We ran hybrid DFT (HSE06) on a vacancy of O next to interstitial H in monoclinic HfO2 [P21/c] (charge -2, spin 1/2, on the O site with 4 Hf at a mean 2.20 Å, about C1 symmetry, nucleus: O with 4 Hf at 2.11 to 2.27 Å, 2.27 Å from the atom with the most spin) and found that its isotropic hyperfine interaction with the oxygen-17 nucleus is -6.03 MHz, its ¹⁷O anisotropic hfi parameter (A∥ − a)/2 is -2.90 MHz, its site spin magnetisation (Voronoi-cell integration) is 0.040 electrons, its integrated s spin density inside the atomic PAW sphere is 0.001 electrons and its l = 1 component of the spin population in the atom's PAW sphere is 0.008 electrons.